Computed values

amorphous InGaZnO4 of low density (5.24 g/cm³), O atom (bonded to 1 In and 2 Ga; 3.42 Å from the defect) at interstitial H (charge -1; as a hydroxyl; nearest metals Zn at 2.6 Å, In at 2.7 Å, In at 2.7 Å, Ga at 3.0 Å and Ga at 3.3 Å) / r2SCAN meta-GGA (remark: such values missed their lab check; a learned potential made the glass; metals trap two of the electrons, and in HSE06 such forms are almost never as stable as charge +1; includes a lasting rearrangement of the glass) / nuclear quadrupole coupling constant C_Q of ¹⁷O: 4.90 MHz / asymmetry parameter η of the electric field gradient tensor: 0.74